Simulation summary

PdCoNi$_{2}$Te$_{6}$ in R3, rhombohedral | r2SCAN | nearest neighbours (Co–Te): 2.56 Å | nearest neighbours (Ni–Te): 2.58 Å | nearest neighbours (Pd–Te): 2.70 Å
AlGa$_{12}$Mg$_{3}$ in P4/mmm, tetragonal | r2SCAN | mean Bader basin volume (Mg): 6.2 Å³ | mean Bader basin volume (Ga): 20.8 Å³ | mean Bader basin volume (Al): 14.1 Å³
C22H12Cl2 in P21/c | r2SCAN+rVV10 | mean Bader charge (C): -0.01 e | mean Bader charge (H): 0.06 e | mean Bader charge (Cl): -0.26 e
Ir$_{6}$V$_{7}$ in R$\bar{3}$m, rhombohedral | r2SCAN | net magnetic moment: 0.00 μB/atom
Pd$_{4}$La$_{2}$GeAs$_{3}$ in P$\bar{4}$m2, tetragonal | r2SCAN | electrons per atom (filled shells, Ge 4s): 1.5 | band centre from the Fermi level (filled shells, Ge 4s): -8.50 eV | electrons per atom (filled shells, Ge 4p): 2.7 | band centre from the Fermi level (filled shells, Ge 4p): -3.35 eV | electrons per atom (filled shells, As 4s): 1.6 | band centre from the Fermi level (filled shells, As 4s): -11.53 eV
SnNiMg$_{4}$ in Immm, orthorhombic | r2SCAN | electrons per atom (filled shells, Ni 3d): 9.1 | band centre from the Fermi level (filled shells, Ni 3d): -1.89 eV | electrons per atom (filled shells, Sn 5s): 1.8 | band centre from the Fermi level (filled shells, Sn 5s): -7.60 eV | electrons per atom (filled shells, Sn 5p): 4.3 | band centre from the Fermi level (filled shells, Sn 5p): -2.69 eV
Y8NiAg2 in C2/m | r2SCAN | elastic constant (C44): 29.3 GPa | elastic constant (C55): 13.6 GPa | elastic constant (C66): 30.4 GPa | elastic constant (C15): -2.6 GPa | elastic constant (C25): 2.2 GPa | elastic constant (C35): -5.9 GPa
Zn$_{10}$Cu$_{2}$La in Fmmm, orthorhombic | r2SCAN | width of hyperbolic range: 0.00 eV | mean interband ε2 from 800 to 2500 nm: 52